Computed values

## (041) In3Au3Pd2 surface (space group Pbam)
r2SCAN+rVV10 results
work function: 4.7 eV

## (151) Zn5Cr surface (space group Cmmm)
r2SCAN results
work function: 4.3 eV

## MoNa3O3F3 (space group R3)
Meep, on r2SCAN with the gap of HSE06 results
efficiency of a flat lens's zone at 532 nm: 13.4 %

## PbSi3O8 (space group P3221)
r2SCAN results
net moment: 0.0 μB/atom

## FeMgSi2O6 (space group C2/c)
r2SCAN+U results
bulk modulus: 122 GPa

## GaBi3O6 (space group Cmc21)
r2SCANh results
remark: without LO-TO splitting
top optical phonon: 650 cm-1

## Ni2Ca5As (space group I4/mcm)
r2SCAN results
volume: 25 Å³/atom

## SnAg3Te4 (space group I-42m)
r2SCAN+rVV10 results
free path beyond which half of the heat is carried at 300 K by the Boltzmann equation in r2SCAN: 47.3 nm
share of the heat-carrying phonons' scattering that is by four-phonon collisions at 300 K by the Boltzmann equation in r2SCAN: 33.5 %